First-principles data

optB86b-vdW predicts that hexagonal BCl3 in P63/m has a ΔEf of -1.12 eV/atom.